Computed values

ordered Al₀.₇₅In₀.₂₅ (space group Pm-3m), +1.5% equibiaxial strain in (111) by LDA -> volume per atom 18.3 Å3/atom
cubic CsPbBr₃ by LDA -> ν_VRH 0.325, polycrystalline longitudinal elastic wave velocity vl 2.763 km s⁻¹, shear sound speed (polycrystalline) 1.406 km s⁻¹, θD from the mean sound velocity 139.4 K
Ba2LaIrO6 (space group R-3), +2.4% biaxial strain in the (0001) plane by HSE06 -> largest local spin magnetic moment μ_spin 1.302 Bohr magnetons
LaCoO3 (space group Imma) by PBE -> density of states N(E) averaged over approximately EF ± 0.2 eV 0.787 states/eV per atom, spin polarisation in the vicinity of the Fermi level -69.76 %, largest local spin magnetic moment μ_spin 1.152 Bohr magnetons
Hf₃Ta₂Se₈Te₂ (space group P3m1), at 1.5 GPa by r2SCAN+D3(BJ) -> density of states N(E) averaged over approximately EF ± 0.4 eV 0.342 states/eV per atom
ZnSn3O4, sheet, on the lattice of CdSn3O4 by HSE06 -> calculated Eg 3.39 eV
MnCdTe₂ (space group R3m), ferromagnetically ordered by PBE -> largest local spin magnetic moment μ_spin 4.199 Bohr magnetons
VMoCo₂Si₂ (space group Pmn2₁), (001) plane strained biaxially by +1.5%, remaining dimensions unchanged by PBEsol (remark: doubtful) -> energy difference ΔE with respect to the unstrained lattice 9.113 meV per atom
Ti₃ScN (space group Pm-3m), at 1.5 GPa by PBEsol -> unit-cell edge length a 4.184 angstrom, mass density 4.592 g/cm3, mean NN distance 2.265 angstrom, mean Sc-site bond distance (CN = 12) 2.959 angstrom
NbMn7O12 (space group Cm) by PBE+U -> volume per atom 11.3 Å3/atom
Al5GaP6 (space group P31m), -0.8% biaxial strain in the (0001) plane by PET-MAD-S 1.6 (machine-learned potential) (remark: without LO-TO splitting) -> highest phonon wavenumber at q = 0 (without LO–TO splitting) 446 cm^-1
InGa₃Sb₃As (space group P3m1) by AM05 -> calculated Eg 0.00 eV